Within GGA-PBE, Al2GaSb3 in P3m1 (remark: without LO-TO splitting) is found to have a highest zone-center phonon of 314 cm⁻¹.